Relaxed structures from a DFT study of Mn at the coincidence interface of Ru(0001) with Ti(0001)

They can include metastable forms and reference structures, such as a clean host or a free molecule. Learned potentials proposed many of the starting structures, and made any amorphous part.

A periodic cell (MnRu95Ti52, net moment 2.4 μB), relaxed in r2SCAN with the first 29 atoms held:
148
Lattice="10.8168 0 0 -5.4084 9.3676 0 -5.4084 3.1225 21.8611" pbc="T T T"
Ti -4.581 6.018 18.827
Ti 5.49 3.174 18.908
Ti -2.504 3.744 18.884
Ti 0.239 4.628 18.886
Ti 3.228 5.356 18.884
Ti -1.746 6.794 18.908
Ti 1.175 7.486 18.897
Ti -6.671 8.085 18.908
Ti -3.651 8.953 18.884
Ti -0.779 9.666 18.897
Ti -8.731 10.269 18.897
Ti -5.787 10.888 18.886
Ti -2.787 11.906 18.886
Ru 3.575 4.398 21.034
Ru -4.574 4.484 21.018
Ru -1.848 4.523 21.034
Ru -5.912 6.779 21.018
Ru -3.257 6.791 21.018
Ru -0.455 6.775 21.002
Ru 2.245 6.794 21.012
Ru -4.653 9.132 21.034
Ru -1.913 9.085 21.012
Ru 0.827 9.14 21.046
Ru -7.3 9.213 21.002
Ru -0.58 11.433 21.002
Ru -8.667 11.541 21.012
Ru 0.93 4.431 21.095
Ru -3.303 11.407 21.095
Ru -5.962 11.584 21.095
Ru -0.518 2.11 1.319
Ru 2.188 2.114 1.319
Ru 4.912 2.115 1.339
Ru 7.618 2.122 1.347
Ru 3.552 4.438 1.311
Ru -1.861 4.477 1.31
Ru 0.833 4.458 1.321
Ru 6.26 4.454 1.313
Ru -3.23 6.814 1.309
Ru -0.529 6.815 1.342
Ru 2.184 6.773 1.349
Ru 4.88 6.783 1.31
Ru -4.597 9.137 1.311
Ru 3.53 9.119 1.342
Ru -1.889 9.154 1.349
Ru 0.834 9.139 1.364
Ru 0.84 1.332 3.434
Ru 3.539 1.339 3.438
Ru 8.962 1.329 3.437
Ru -0.509 3.672 3.431
Ru 2.191 3.673 3.433
Ru 4.9 3.678 3.428
Ru 7.611 3.68 3.431
Ru -1.869 6.017 3.428
Ru 0.835 6.01 3.442
Ru 3.545 6.005 3.436
Ru 6.249 6.017 3.434
Ru -3.228 8.363 3.433
Ru 4.897 8.354 3.428
Ru 6.254 1.338 3.454
Ru 2.195 8.348 3.458
Ru -0.523 8.36 3.459
Ru -0.505 2.111 5.591
Ru 2.198 2.114 5.594
Ru 4.895 2.101 5.582
Ru 7.601 2.099 5.587
Ru 6.25 4.449 5.566
Ru -1.847 4.45 5.572
Ru 0.85 4.452 5.593
Ru 3.541 4.461 5.58
Ru -3.196 6.795 5.565
Ru -0.496 6.791 5.595
Ru 2.202 6.799 5.603
Ru 4.894 6.804 5.567
Ru -4.558 9.143 5.591
Ru -1.856 9.138 5.6
Ru 0.845 9.139 5.592
Ru 3.55 9.146 5.595
Ru -4.557 6.025 7.65
Ru -1.869 1.345 7.71
Ru 0.853 1.329 7.709
Ru 3.55 1.316 7.715
Ru 6.237 1.338 7.721
Ru -3.209 3.665 7.652
Ru -0.498 3.671 7.7
Ru 2.215 3.681 7.707
Ru 4.877 3.661 7.666
Ru -1.835 5.995 7.683
Ru 0.875 6.016 7.713
Ru 3.574 6.03 7.704
Ru -3.197 8.333 7.688
Ru -0.498 8.341 7.716
Ru -5.907 8.372 7.687
Ru 2.208 8.369 7.721
Mn 6.192 4.451 9.617
Ru -1.881 4.371 9.837
Ru -3.162 6.684 9.816
Ru 5.002 6.864 9.833
Ru 0.841 9.142 9.841
Ru -0.478 2.113 9.866
Ru 2.185 2.136 9.863
Ru 4.841 2.125 9.898
Ru 7.54 2.136 9.887
Ru 0.858 4.424 9.869
Ru 3.533 4.513 9.898
Ru -0.464 6.735 9.866
Ru 2.265 6.846 9.887
Ru -4.489 9.149 9.86
Ru -1.846 9.067 9.886
Ru 3.59 9.188 9.873
Ti -2.073 2.172 11.993
Ti 3.727 3.553 12.043
Ti -4.119 4.339 12.001
Ti -1.332 5.194 11.991
Ti 1.514 5.76 11.975
Ti 4.348 6.42 12.02
Ti -3.468 7.391 12.004
Ti -0.494 8.021 11.984
Ti 2.381 8.652 11.981
Ti -5.562 9.35 12.002
Ti -2.544 10.194 11.983
Ti 0.432 10.813 12.005
Ti 0.759 2.9 12.053
Ti 2.446 2.439 14.333
Ti 5.374 3.168 14.281
Ti -2.546 3.851 14.281
Ti 0.334 4.59 14.316
Ti 3.219 5.298 14.316
Ti -4.628 6.019 14.256
Ti -1.729 6.766 14.283
Ti 1.19 7.467 14.271
Ti -6.712 8.186 14.288
Ti -3.792 8.959 14.307
Ti -0.891 9.645 14.286
Ti 2.037 10.343 14.294
Ti -5.872 11.055 14.328
Ti 0.803 2.906 16.631
Ti 3.767 3.636 16.585
Ti -4.162 4.336 16.574
Ti -1.318 5.096 16.576
Ti 1.617 5.775 16.602
Ti -6.285 6.485 16.56
Ti -3.365 7.254 16.56
Ti -0.451 7.95 16.606
Ti 2.47 8.651 16.608
Ti -5.451 9.342 16.584
Ti -2.53 10.123 16.606
Ti 0.394 10.841 16.607
Ti -7.502 11.549 16.601

A periodic cell (MnRu95Ti52, net moment 2.2 μB), relaxed in r2SCAN with the first 29 atoms held:
148
Lattice="10.8168 0 0 -5.4084 9.3676 0 -5.4084 3.1225 21.8611" pbc="T T T"
Ti -4.581 6.018 18.827
Ti 5.49 3.174 18.908
Ti -2.504 3.744 18.884
Ti 0.239 4.628 18.886
Ti 3.228 5.356 18.884
Ti -1.746 6.794 18.908
Ti 1.175 7.486 18.897
Ti -6.671 8.085 18.908
Ti -3.651 8.953 18.884
Ti -0.779 9.666 18.897
Ti -8.731 10.269 18.897
Ti -5.787 10.888 18.886
Ti -2.787 11.906 18.886
Ru 3.575 4.398 21.034
Ru -4.574 4.484 21.018
Ru -1.848 4.523 21.034
Ru -5.912 6.779 21.018
Ru -3.257 6.791 21.018
Ru -0.455 6.775 21.002
Ru 2.245 6.794 21.012
Ru -4.653 9.132 21.034
Ru -1.913 9.085 21.012
Ru 0.827 9.14 21.046
Ru -7.3 9.213 21.002
Ru -0.58 11.433 21.002
Ru -8.667 11.541 21.012
Ru 0.93 4.431 21.095
Ru -3.303 11.407 21.095
Ru -5.962 11.584 21.095
Ru -0.524 2.112 1.321
Ru 2.182 2.115 1.321
Ru 4.906 2.117 1.341
Ru 7.613 2.123 1.348
Ru 3.546 4.439 1.317
Ru -1.868 4.477 1.316
Ru 0.827 4.458 1.322
Ru 6.255 4.457 1.31
Ru -3.238 6.814 1.31
Ru -0.536 6.816 1.34
Ru 2.177 6.774 1.348
Ru 4.876 6.783 1.31
Ru -4.603 9.138 1.317
Ru 3.524 9.122 1.341
Ru -1.895 9.157 1.348
Ru 0.828 9.141 1.364
Ru 0.828 1.334 3.437
Ru 3.53 1.343 3.439
Ru 8.951 1.334 3.44
Ru -0.523 3.676 3.437
Ru 2.182 3.675 3.437
Ru 4.887 3.681 3.424
Ru 7.601 3.683 3.431
Ru -1.88 6.017 3.423
Ru 0.823 6.011 3.44
Ru 3.533 6.005 3.431
Ru 6.238 6.018 3.446
Ru -3.239 8.366 3.431
Ru 4.888 8.357 3.424
Ru 6.243 1.341 3.457
Ru -0.532 8.361 3.457
Ru 2.184 8.352 3.456
Ru -0.522 2.116 5.592
Ru 2.182 2.114 5.591
Ru 4.877 2.108 5.59
Ru 7.589 2.111 5.597
Ru -1.873 4.452 5.591
Ru 0.831 4.457 5.591
Ru 3.531 4.458 5.59
Ru 6.234 4.451 5.558
Ru -3.217 6.798 5.559
Ru -0.51 6.794 5.59
Ru 2.181 6.802 5.597
Ru 4.884 6.806 5.559
Ru -4.574 9.142 5.591
Ru -1.869 9.141 5.598
Ru 0.83 9.14 5.589
Ru 3.534 9.152 5.591
Mn -4.576 6.017 7.639
Ru -1.885 1.348 7.715
Ru 0.834 1.331 7.706
Ru 3.529 1.316 7.714
Ru 6.223 1.335 7.718
Ru -3.24 3.676 7.688
Ru -0.524 3.676 7.705
Ru 2.184 3.68 7.705
Ru 4.862 3.66 7.684
Ru -1.847 6.005 7.685
Ru 0.851 6.022 7.713
Ru 3.541 6.03 7.687
Ru -3.218 8.348 7.689
Ru -0.513 8.345 7.718
Ru -5.931 8.389 7.684
Ru 2.192 8.374 7.718
Ru -1.9 4.391 9.849
Ru 3.494 4.512 9.848
Ru 6.142 4.509 9.775
Ru -3.218 6.686 9.777
Ru 4.985 6.856 9.773
Ru 0.832 9.14 9.842
Ru -0.49 2.123 9.872
Ru 2.162 2.138 9.872
Ru 4.824 2.118 9.883
Ru 7.527 2.134 9.885
Ru 0.824 4.426 9.873
Ru -0.488 6.743 9.883
Ru 2.233 6.846 9.885
Ru -4.507 9.148 9.851
Ru -1.855 9.076 9.886
Ru 3.571 9.194 9.884
Ti -2.007 2.12 11.98
Ti 3.826 3.568 12.008
Ti -4.006 4.259 11.977
Ti -1.251 5.16 12.005
Ti 1.571 5.746 11.979
Ti 4.42 6.41 11.97
Ti -3.343 7.4 11.975
Ti -0.424 8.013 11.994
Ti 2.431 8.629 11.994
Ti -5.497 9.34 12.008
Ti -2.487 10.199 11.982
Ti 0.473 10.792 11.997
Ti 0.83 2.9 12.066
Ti -4.582 6.021 14.243
Ti 2.509 2.438 14.327
Ti 5.414 3.148 14.28
Ti -2.468 3.824 14.298
Ti 0.386 4.588 14.326
Ti 3.278 5.291 14.296
Ti -1.685 6.747 14.278
Ti 1.235 7.455 14.283
Ti -6.659 8.165 14.277
Ti -3.735 8.948 14.299
Ti -0.841 9.634 14.285
Ti 2.087 10.343 14.284
Ti -5.823 11.04 14.327
Ti 0.828 2.898 16.631
Ti 3.788 3.632 16.583
Ti -4.138 4.337 16.556
Ti -1.289 5.094 16.582
Ti 1.651 5.769 16.602
Ti -6.258 6.476 16.556
Ti -3.344 7.244 16.556
Ti -0.433 7.943 16.607
Ti 2.496 8.649 16.606
Ti -5.425 9.333 16.583
Ti -2.505 10.119 16.604
Ti 0.42 10.832 16.606
Ti -7.478 11.54 16.604

A periodic cell (MnRu95Ti52, net moment 2.5 μB), relaxed in r2SCAN with the first 29 atoms held:
148
Lattice="10.8168 0 0 -5.4084 9.3676 0 -5.4084 3.1225 21.8611" pbc="T T T"
Ti -4.581 6.018 18.827
Ti 5.49 3.174 18.908
Ti -2.504 3.744 18.884
Ti 0.239 4.628 18.886
Ti 3.228 5.356 18.884
Ti -1.746 6.794 18.908
Ti 1.175 7.486 18.897
Ti -6.671 8.085 18.908
Ti -3.651 8.953 18.884
Ti -0.779 9.666 18.897
Ti -8.731 10.269 18.897
Ti -5.787 10.888 18.886
Ti -2.787 11.906 18.886
Ru 3.575 4.398 21.034
Ru -4.574 4.484 21.018
Ru -1.848 4.523 21.034
Ru -5.912 6.779 21.018
Ru -3.257 6.791 21.018
Ru -0.455 6.775 21.002
Ru 2.245 6.794 21.012
Ru -4.653 9.132 21.034
Ru -1.913 9.085 21.012
Ru 0.827 9.14 21.046
Ru -7.3 9.213 21.002
Ru -0.58 11.433 21.002
Ru -8.667 11.541 21.012
Ru 0.93 4.431 21.095
Ru -3.303 11.407 21.095
Ru -5.962 11.584 21.095
Ru -0.527 2.113 1.327
Ru 2.182 2.115 1.319
Ru 4.904 2.116 1.342
Ru 7.611 2.125 1.348
Ru 3.544 4.438 1.31
Ru -1.869 4.478 1.312
Ru 0.824 4.459 1.322
Ru 6.253 4.455 1.308
Ru -3.238 6.815 1.315
Ru -0.538 6.816 1.342
Ru 4.874 6.786 1.309
Ru -4.607 9.137 1.314
Ru 3.523 9.121 1.343
Ru -1.897 9.157 1.348
Ru 2.175 6.775 1.353
Ru 0.825 9.142 1.362
Ru 0.825 1.338 3.43
Ru 3.527 1.343 3.441
Ru 8.948 1.336 3.436
Ru -0.526 3.676 3.438
Ru 2.177 3.675 3.434
Ru 4.885 3.68 3.428
Ru 7.596 3.684 3.435
Ru -1.884 6.02 3.432
Ru 0.821 6.012 3.442
Ru 3.53 6.006 3.425
Ru 6.237 6.018 3.43
Ru -3.24 8.364 3.43
Ru 2.18 8.35 3.45
Ru 4.883 8.356 3.441
Ru 6.24 1.343 3.459
Ru -0.537 8.363 3.456
Ru -0.526 2.111 5.6
Ru 2.174 2.116 5.593
Ru 4.872 2.109 5.592
Ru 7.585 2.113 5.599
Ru -1.876 4.449 5.587
Ru 6.229 4.449 5.569
Ru 0.827 4.457 5.591
Ru 3.521 4.459 5.585
Ru -3.224 6.801 5.574
Ru -0.515 6.797 5.59
Ru 2.183 6.808 5.6
Ru 4.88 6.804 5.551
Ru -4.58 9.145 5.573
Ru -1.874 9.139 5.598
Ru 0.826 9.142 5.588
Ru 3.531 9.15 5.579
Ru 0.824 1.333 7.714
Ru 3.521 1.317 7.715
Ru 6.216 1.341 7.72
Ru -1.896 1.359 7.724
Ru -3.255 3.682 7.688
Ru -0.53 3.679 7.706
Ru 2.178 3.684 7.7
Ru 4.861 3.67 7.678
Ru -4.577 6.017 7.661
Ru -1.859 6.007 7.679
Ru 0.849 6.025 7.711
Ru 3.535 6.046 7.683
Ru -3.218 8.344 7.693
Ru -0.518 8.349 7.716
Mn -5.93 8.411 7.677
Ru 2.182 8.376 7.715
Ru 3.487 4.514 9.845
Ru 6.127 4.498 9.803
Ru -3.204 6.702 9.791
Ru 4.951 6.927 9.759
Ru 0.829 9.147 9.841
Ru -0.494 2.132 9.867
Ru 4.818 2.125 9.878
Ru 2.163 2.154 9.861
Ru 7.512 2.154 9.887
Ru -1.904 4.4 9.857
Ru 0.817 4.436 9.867
Ru -0.495 6.744 9.881
Ru 2.235 6.853 9.877
Ru -1.852 9.074 9.884
Ru -4.489 9.153 9.9
Ru 3.578 9.19 9.894
Ti 4.477 6.353 11.95
Ti -1.997 2.118 11.972
Ti 3.849 3.56 12.005
Ti -3.976 4.273 12.003
Ti -1.23 5.163 12.008
Ti 1.595 5.746 11.977
Ti -3.345 7.392 12.015
Ti -0.416 8.012 11.991
Ti 2.447 8.619 11.978
Ti -5.48 9.343 12.012
Ti -2.484 10.199 11.978
Ti 0.483 10.793 11.992
Ti 0.845 2.907 12.059
Ti -4.579 6.017 14.25
Ti 2.519 2.436 14.324
Ti 5.427 3.139 14.288
Ti -2.451 3.82 14.305
Ti 0.402 4.586 14.329
Ti 3.294 5.289 14.295
Ti -1.669 6.737 14.288
Ti 1.248 7.455 14.281
Ti -6.644 8.152 14.278
Ti -3.718 8.952 14.318
Ti -0.834 9.632 14.28
Ti 2.099 10.339 14.276
Ti -5.812 11.04 14.325
Ti 0.834 2.893 16.629
Ti 3.793 3.633 16.581
Ti -4.131 4.332 16.559
Ti -1.281 5.091 16.585
Ti 1.658 5.768 16.602
Ti -6.255 6.478 16.555
Ti -3.336 7.242 16.561
Ti -0.429 7.942 16.608
Ti 2.504 8.648 16.603
Ti -5.423 9.33 16.58
Ti -2.494 10.123 16.607
Ti 0.427 10.826 16.607
Ti -7.473 11.537 16.603

A periodic cell (MnRu95Ti52, net moment 2.6 μB), relaxed in r2SCAN with the first 29 atoms held:
148
Lattice="10.8168 0 0 -5.4084 9.3676 0 -5.4084 3.1225 21.8611" pbc="T T T"
Ti -4.581 6.018 18.827
Ti 5.49 3.174 18.908
Ti -2.504 3.744 18.884
Ti 0.239 4.628 18.886
Ti 3.228 5.356 18.884
Ti -1.746 6.794 18.908
Ti 1.175 7.486 18.897
Ti -6.671 8.085 18.908
Ti -3.651 8.953 18.884
Ti -0.779 9.666 18.897
Ti -8.731 10.269 18.897
Ti -5.787 10.888 18.886
Ti -2.787 11.906 18.886
Ru 3.575 4.398 21.034
Ru -4.574 4.484 21.018
Ru -1.848 4.523 21.034
Ru -5.912 6.779 21.018
Ru -3.257 6.791 21.018
Ru -0.455 6.775 21.002
Ru 2.245 6.794 21.012
Ru -4.653 9.132 21.034
Ru -1.913 9.085 21.012
Ru 0.827 9.14 21.046
Ru -7.3 9.213 21.002
Ru -0.58 11.433 21.002
Ru -8.667 11.541 21.012
Ru 0.93 4.431 21.095
Ru -3.303 11.407 21.095
Ru -5.962 11.584 21.095
Ru -0.526 2.114 1.327
Ru 2.181 2.116 1.322
Ru 4.904 2.119 1.347
Ru 3.544 4.441 1.31
Ru -1.871 4.479 1.311
Ru 0.826 4.461 1.319
Ru 6.256 4.456 1.311
Ru -3.238 6.817 1.316
Ru -0.537 6.819 1.339
Ru 2.176 6.776 1.349
Ru 4.873 6.786 1.307
Ru -4.604 9.14 1.313
Ru 3.523 9.123 1.341
Ru -1.897 9.158 1.349
Ru 7.61 2.129 1.35
Ru 0.827 9.143 1.362
Ru 0.825 1.339 3.437
Ru 3.528 1.347 3.441
Ru 8.949 1.337 3.436
Ru -0.524 3.678 3.427
Ru 2.179 3.679 3.435
Ru 4.885 3.682 3.425
Ru 7.595 3.687 3.447
Ru -1.883 6.024 3.422
Ru 0.822 6.015 3.439
Ru 3.532 6.01 3.436
Ru 6.235 6.025 3.43
Ru -3.241 8.367 3.437
Ru 4.883 8.359 3.429
Ru 6.239 1.345 3.453
Ru -0.535 8.366 3.455
Ru 2.181 8.353 3.458
Ru -0.53 2.123 5.598
Ru 2.179 2.121 5.59
Ru 4.88 2.116 5.598
Ru 7.584 2.123 5.582
Ru -1.874 4.453 5.568
Ru 0.827 4.46 5.591
Ru 3.524 4.458 5.591
Ru 6.229 4.454 5.557
Ru -3.222 6.796 5.572
Ru -0.513 6.801 5.588
Ru 2.178 6.807 5.596
Ru 4.881 6.814 5.57
Ru -1.871 9.145 5.594
Ru 0.827 9.147 5.588
Ru -4.576 9.153 5.585
Ru 3.529 9.159 5.591
Ru 0.827 1.338 7.702
Ru 3.52 1.318 7.714
Ru 6.219 1.342 7.724
Ru -1.892 1.36 7.719
Mn -3.26 3.682 7.711
Ru -0.528 3.68 7.707
Ru 2.173 3.683 7.704
Ru 4.862 3.668 7.695
Ru -4.583 6.021 7.666
Ru -1.861 6.013 7.669
Ru 0.849 6.028 7.712
Ru 3.539 6.042 7.685
Ru -3.22 8.348 7.681
Ru -0.518 8.349 7.711
Ru -5.933 8.393 7.671
Ru 2.187 8.378 7.715
Ru -3.207 6.708 9.774
Ru 4.946 6.893 9.787
Ru 0.822 9.138 9.837
Ru -0.498 2.132 9.869
Ru 2.153 2.142 9.872
Ru 4.811 2.12 9.869
Ru 7.5 2.157 9.921
Ru -1.939 4.395 9.859
Ru 0.811 4.435 9.864
Ru 3.466 4.517 9.852
Ru 6.102 4.506 9.851
Ru -0.501 6.749 9.869
Ru 2.231 6.853 9.89
Ru -1.866 9.07 9.883
Ru -4.511 9.157 9.853
Ru 3.563 9.204 9.87
Ti -1.997 2.098 11.976
Ti 3.862 3.544 12
Ti -3.973 4.252 12.006
Ti -1.223 5.139 11.974
Ti 1.588 5.727 11.978
Ti 4.464 6.351 11.989
Ti -3.362 7.372 11.995
Ti -0.419 7.996 11.991
Ti 2.448 8.598 11.988
Ti -5.501 9.311 12.001
Ti -2.479 10.182 11.979
Ti 0.493 10.775 11.991
Ti 0.853 2.876 12.059
Ti 2.524 2.425 14.328
Ti 5.427 3.127 14.289
Ti -2.444 3.812 14.311
Ti 0.396 4.569 14.326
Ti 3.289 5.27 14.302
Ti -4.577 6.008 14.265
Ti -1.674 6.724 14.277
Ti 1.246 7.441 14.282
Ti -6.648 8.144 14.279
Ti -3.724 8.937 14.302
Ti -0.829 9.617 14.281
Ti 2.102 10.327 14.28
Ti -5.808 11.022 14.327
Ti 0.832 2.89 16.628
Ti 3.795 3.626 16.583
Ti -4.131 4.322 16.556
Ti -1.284 5.088 16.578
Ti 1.655 5.76 16.603
Ti -6.262 6.471 16.561
Ti -3.333 7.239 16.558
Ti -0.43 7.935 16.607
Ti 2.501 8.643 16.606
Ti -5.419 9.322 16.58
Ti -2.499 10.113 16.604
Ti 0.425 10.821 16.608
Ti -7.47 11.531 16.604

A periodic cell (MnRu95Ti52, net moment 2.5 μB), relaxed in r2SCAN with the first 29 atoms held:
148
Lattice="10.8168 0 0 -5.4084 9.3676 0 -5.4084 3.1225 21.8611" pbc="T T T"
Ti -4.581 6.018 18.827
Ti 5.49 3.174 18.908
Ti -2.504 3.744 18.884
Ti 0.239 4.628 18.886
Ti 3.228 5.356 18.884
Ti -1.746 6.794 18.908
Ti 1.175 7.486 18.897
Ti -6.671 8.085 18.908
Ti -3.651 8.953 18.884
Ti -0.779 9.666 18.897
Ti -8.731 10.269 18.897
Ti -5.787 10.888 18.886
Ti -2.787 11.906 18.886
Ru 3.575 4.398 21.034
Ru -4.574 4.484 21.018
Ru -1.848 4.523 21.034
Ru -5.912 6.779 21.018
Ru -3.257 6.791 21.018
Ru -0.455 6.775 21.002
Ru 2.245 6.794 21.012
Ru -4.653 9.132 21.034
Ru -1.913 9.085 21.012
Ru 0.827 9.14 21.046
Ru -7.3 9.213 21.002
Ru -0.58 11.433 21.002
Ru -8.667 11.541 21.012
Ru 0.93 4.431 21.095
Ru -3.303 11.407 21.095
Ru -5.962 11.584 21.095
Ru -0.525 2.116 1.321
Ru 2.182 2.119 1.319
Ru 4.905 2.12 1.345
Ru 7.612 2.127 1.347
Ru 3.546 4.442 1.312
Ru -1.868 4.48 1.31
Ru 0.826 4.461 1.319
Ru 6.253 4.459 1.31
Ru -3.236 6.818 1.314
Ru -0.537 6.821 1.343
Ru 4.874 6.786 1.31
Ru -4.604 9.141 1.31
Ru 3.524 9.125 1.341
Ru -1.894 9.158 1.349
Ru 2.177 6.778 1.353
Ru 0.826 9.143 1.365
Ru 0.827 1.341 3.436
Ru 8.95 1.34 3.441
Ru 3.529 1.351 3.433
Ru -0.523 3.681 3.436
Ru 2.179 3.681 3.435
Ru 4.888 3.684 3.431
Ru 7.598 3.689 3.434
Ru -1.885 6.023 3.425
Ru 0.824 6.016 3.436
Ru 3.532 6.012 3.436
Ru 6.237 6.025 3.439
Ru -3.241 8.368 3.428
Ru 4.885 8.361 3.43
Ru 6.242 1.349 3.45
Ru -0.534 8.367 3.466
Ru 2.185 8.354 3.451
Ru -0.522 2.124 5.592
Ru 2.182 2.123 5.593
Ru 4.878 2.11 5.596
Ru 7.585 2.118 5.597
Ru -1.873 4.456 5.586
Ru 0.83 4.467 5.594
Ru 3.524 4.465 5.585
Ru 6.232 4.456 5.568
Ru -3.213 6.808 5.573
Ru -0.512 6.804 5.579
Ru 2.176 6.813 5.602
Ru 4.881 6.816 5.57
Ru 0.83 9.147 5.574
Ru -4.574 9.156 5.585
Ru -1.87 9.151 5.576
Ru 3.531 9.158 5.593
Ru 0.829 1.343 7.705
Ru 3.532 1.323 7.715
Ru 6.221 1.345 7.721
Ru -1.886 1.362 7.714
Ru -3.248 3.681 7.682
Ru -0.527 3.685 7.706
Ru 2.183 3.688 7.705
Ru 4.865 3.677 7.677
Ru -4.58 6.028 7.659
Ru -1.859 6.012 7.677
Ru 0.85 6.035 7.725
Ru 3.543 6.046 7.685
Mn -0.512 8.346 7.734
Ru -5.925 8.393 7.675
Ru -3.211 8.353 7.682
Ru 2.191 8.379 7.723
Ru 6.136 4.503 9.797
Ru -3.199 6.717 9.769
Ru 4.96 6.886 9.799
Ru -4.501 9.159 9.847
Ru -0.495 2.136 9.878
Ru 2.16 2.149 9.862
Ru 4.824 2.134 9.87
Ru 7.522 2.147 9.883
Ru -1.914 4.398 9.851
Ru 0.83 4.428 9.863
Ru 3.495 4.521 9.854
Ru -0.498 6.729 9.934
Ru 2.237 6.852 9.884
Ru -1.839 9.079 9.913
Ru 0.823 9.142 9.859
Ru 3.581 9.205 9.868
Ti -2.006 2.1 11.975
Ti 3.834 3.537 12.006
Ti -3.994 4.249 12.005
Ti -1.223 5.128 12.002
Ti 1.589 5.724 11.982
Ti 4.453 6.351 12.002
Ti -3.38 7.346 11.997
Ti -0.426 7.988 11.995
Ti 2.437 8.604 11.973
Ti -5.51 9.301 11.999
Ti -2.504 10.159 11.966
Ti 0.472 10.772 11.985
Ti 0.843 2.87 12.062
Ti 2.519 2.411 14.325
Ti 5.418 3.125 14.286
Ti -2.458 3.803 14.304
Ti 0.391 4.567 14.326
Ti 3.279 5.259 14.306
Ti -4.582 6 14.259
Ti -1.685 6.714 14.288
Ti 1.247 7.434 14.284
Ti -6.661 8.145 14.281
Ti -3.735 8.925 14.298
Ti -0.841 9.614 14.288
Ti 2.088 10.32 14.273
Ti -5.82 11.016 14.325
Ti 0.83 2.887 16.627
Ti 3.791 3.619 16.585
Ti -4.135 4.321 16.56
Ti -1.286 5.082 16.584
Ti 1.651 5.758 16.604
Ti -6.264 6.467 16.56
Ti -3.338 7.237 16.561
Ti -0.432 7.931 16.605
Ti 2.496 8.642 16.605
Ti -5.422 9.319 16.581
Ti -2.504 10.107 16.601
Ti 0.422 10.819 16.605
Ti -7.477 11.525 16.602
